transition-state theory on r²SCAN+rVV10 (no better than guessing on published processes) predicts that the initial uptake of Mo(CO)6 after the inhibitor butyltrihydroxysilane (100 Pa; a layer with a one-molecule gap in each cell wherever it stays) on bare W(110) versus amorphous Si3N4 with 4.3 NH2 and 4.3 NH per nm² (precursor at 10 Pa) (remark: this method missed its lab check on sticking probabilities; first steps on ideal surfaces, not a film's selectivity; one patch of a glass that a learned potential made; the limits are for a further step that takes 1 s or no time; the slab has a lower form; this approach missed its lab check on selectivity; uptake on Si3N4 may be too high; uptake on W(110) is rough) has a lower limit of log10 r_uptake(W(110)) − log10 r_uptake(Si3N4) at 150 °C of -10.5, a lower limit of log10 r_uptake(W(110)) − log10 r_uptake(Si3N4) at 250 °C of -11.3, a lower limit of log10 r_uptake(W(110)) − log10 r_uptake(Si3N4) at 350 °C of -11.9, an upper bound on log10 of the uptake-rate ratio, W(110) to Si3N4, at 150 °C of -6.3, an upper bound on log10 of the uptake-rate ratio, W(110) to Si3N4, at 250 °C of -5.4 and an upper bound on log10 of the uptake-rate ratio, W(110) to Si3N4, at 350 °C of -4.8.